Calculated properties

rev-vdW-DF2//r2SCAN+rVV10 predicts that the etch step (*Ge)SiH(OH)2 + HF(g) → *GeH + SiHF(OH)2(g) (HF breaking the last Si-Ge back bond) on Ge(111) surface with each topmost Ge atom bonded to one H atom (computational cell spanning 1.25 nm² in the surface plane) (remark: not checked against measurements) has a pre-reaction adsorption energy (negative = favorable) of -0.45 eV, a reaction energy ΔEr (free reactants → free products) of -1.08 eV, an energy of reaction from infinitely separated reactants to surface-bound products prior to desorption of -1.25 eV and an E_des of the gaseous product of 0.17 eV.
rev-vdW-DF2//r2SCAN+rVV10 predicts that the reaction SiCl2(g) → SiCl2* (addition to dangling bonds; one Si atom bonds to the bare site) at a bare Si atom on 2×1-reconstructed 3C-SiC(001) surface, otherwise fully H-terminated (H* on an Si next to the site, 1.52 nm² cell) (remark: not checked against measurements) has an adsorption energy prior to reaction, negative for binding of -0.38 eV and a reaction energy from separated reactants to product of -1.54 eV.
r2SCAN+rVV10 gives the etch step (*Si)(*SiH)2Si• + XeF2(g) → (*Si)(*SiH)2SiF + XeF(g) (the dangling bond taking F from XeF2) on Si(110) surface with each topmost Si atom bonded to one H atom (computational cell spanning 1.25 nm² in the surface plane) (remark: not checked against measurements) a pre-reaction adsorption energy (negative = favorable) of -0.30 eV.
HSE06-D3(BJ)//r2SCAN+rVV10 with a CCSD(T) cluster correction gives the reaction O-H* + SiMe4 → O-SiMe3* + CH4 (first ligand exchange) on α-cristobalite SiO2(101) with a single-silanol density of 4.9 nm⁻² (calculated in a cell of 1.63 square nanometers) (remark: not checked against measurements) an adsorption energy prior to reaction (negative values indicate binding) of -0.47 eV, a reaction energy after byproduct desorption, relative to the separated reactants of -1.69 eV, a net energy change for adsorption plus surface reaction, starting from separated reactants and excluding product desorption of -1.89 eV and an energy of desorption of the volatile reaction product of 0.19 eV.
RPBE//r2SCAN+rVV10 gives the reaction GeCl4(g) → GeCl3* + Cl* (dissociative adsorption; GeCl3 goes to the Sn atom and Cl to the Ge atom) at neighbouring atoms of two dimers in one row (bare Ge and bare Sn) on otherwise H-saturated Ge(001)(2×1) (cell cross-section 2.56 nm² parallel to the surface) (remark: not checked against measurements) an adsorption energy prior to reaction, negative for binding of 0.41 eV and a reaction energy from separated reactants to product of -1.33 eV.
HSE06-D3(BJ)//r2SCAN+rVV10 gives the ligand transfer F* + Al(CH3)3 → CH3* + AlF(CH3)2, which hands CH3 to a top Al atom (originally bonded to 2 O and 2 F; already with 2 CH3 in place of as many F) on fluorinated α-Al2O3(0001) with 10.2 F/nm² (simulation cell with a 1.37 nm² cross-section parallel to the surface) (remark: not checked against measurements; the starting surface has a lower form) a pre-reaction adsorption energy, negative for a bound state of -1.15 eV and an energy change from the separated reactants to the products as adsorbed, desorption not included of 0.59 eV.
RPBE//r2SCAN+rVV10 predicts that the reaction O-Zr(C5H5)(NMe2)2* + H2O → O-Zr(C5H5)(NMe2)(OH)* + HNMe2 (co-reactant's ligand exchange; following O-H* + ZrCp(NMe2)3 → O-Zr(C5H5)(NMe2)2* + HNMe2; the grafted Zr is bonded to two O and one OH of the surface) on hydroxylated monoclinic HfO2(001), with 7.6 bridging OH per nm² (calculated in a cell of 1.06 square nanometers) (remark: not checked against measurements) has an adsorption energy prior to reaction (negative values indicate binding) of -0.20 eV, a reaction energy after byproduct desorption, relative to the separated reactants of -1.42 eV, a final-state energy with the by-product desorbed, referenced to the isolated reactants (best site found) of -2.08 eV, a net energy change for adsorption plus surface reaction, starting from separated reactants and excluding product desorption of -0.53 eV and an energy of desorption of the volatile reaction product of -0.88 eV.
ωB97M-V//r2SCAN+rVV10 predicts that the etch step PF3(g) → F (on 2 Zr) + PF2 (on 1 O and 1 Zr), with the surface's Zr-O parted (PF3 breaking its P-F bond) on clean monoclinic ZrO2(001) surface (simulation cell with a 1.07 nm² cross-section parallel to the surface) (remark: not checked against measurements; the surface is metastable, as it has a lower form) has a pre-reaction adsorption energy, negative for a bound state of -0.81 eV and a reaction energy relative to the separated reactants of -3.27 eV.
HSE06-D3(BJ)//r2SCAN+rVV10 gives the reaction Ga(CH3)3(g) → Ga(CH3)2* + CH3* (dissociative adsorption; Ga(CH3)2 goes to the N rest atom and CH3 to the In adatom) at an adatom and the nearest rest atom (bare In and bare N) on clean (2×2)-reconstructed InN(000-1) with indium adatoms (cell cross-section 1.30 nm² parallel to the surface) (remark: not checked against measurements) an adsorption energy prior to reaction, negative for binding of -2.62 eV and a reaction energy from separated reactants to product of -3.63 eV.
RPBE//r2SCAN+rVV10 gives the reaction BCl3 → BCl2* + Cl* (dissociative adsorption) on bare wurtzite ZnO(10-10) (1.34 nm² cell) (remark: not checked against measurements) an adsorption energy prior to reaction (negative values indicate binding) of -1.23 eV and a reaction energy ΔE (separated reactants → product) of -1.74 eV.
RPBE//r2SCAN+rVV10 predicts that the reaction O-InMe2* + H2O2 → O-InMe(OMe)* + H2O (oxidant's insertion; following O-H* + InMe3 → O-InMe2* + CH4; the grafted In is bonded to one O and one OH of the surface) on hydroxylated bixbyite In2O3(111), with 3.4 bridging OH per nm² (1.78 nm² cell) (remark: not checked against measurements) has an adsorption energy prior to reaction, negative for binding of -0.67 eV and a best-site reaction energy including product desorption, from separated reactants to separated products (best of the sites found) of -3.03 eV.
HSE06-D3(BJ)//r2SCAN+rVV10 with a CCSD(T) cluster correction predicts that the reaction N-H* + AlHMe2 → N-AlMe2* + H2 (first ligand exchange) on NH2/NH-terminated β-Si3N4(0001) (6.0 and 6.0 nm⁻², respectively) (calculated in a cell of 1.50 square nanometers) (remark: not checked against measurements) has an adsorption energy prior to reaction (negative values indicate binding) of -1.67 eV, a reaction energy after byproduct desorption, relative to the separated reactants of -1.19 eV, a net energy change for adsorption plus surface reaction, starting from separated reactants and excluding product desorption of -1.26 eV and an energy of desorption of the volatile reaction product of 0.07 eV.
rev-vdW-DF2//r2SCAN+rVV10 gives the reaction B2H6 → H* + B2H5* (dissociative adsorption) on TiN(100) clean surface (cell cross-section 1.16 nm² parallel to the surface) (remark: not checked against measurements) an adsorption energy prior to reaction, negative for binding of -0.45 eV and a reaction energy from separated reactants to product of 0.82 eV.